First-principles data

Crystal; Case; Functional; Remark; Lattice parameter a [Å]; c lattice parameter [Å]
layered hexagonal Al0.75Sc0.25N (layers constrained to be planar) co-doped with 8.33% Zn on the cation sublattice and 8.33% O on the anion sublattice; relaxed lattice parameters and positions (zero stress), one Al32Sc12Zn4N44O4 SQS, no configurational averaging; LDA; not checked against measurements; 3.378; 4.237